Calculated properties

According to GGA-PBEsol, orthorhombic indium monosulfide has a compression modulus of 33 GPa.